Calculated properties

* VCo4Pt (P6/mmm): DFT (r2SCAN) bulk modulus 198 GPa
* SrLa2Mg (P4mm): DFT (r2SCAN) electrons per atom (filled shells, La 5d) 2.5, band centre from the Fermi level (filled shells, La 5d) -0.88 eV, electrons per atom (filled shells, La 4f) 0.1, band centre from the Fermi level (filled shells, La 4f) -0.61 eV
* NbAu2 (P6/mmm, No. 191): DFT (r2SCAN) mean Bader basin volume (Nb) 14.3 Å³, mean Bader basin volume (Au) 18.7 Å³
* InVTe3 (P21/m, No. 11): r²SCAN+rVV10 volume 29.2 Å³/atom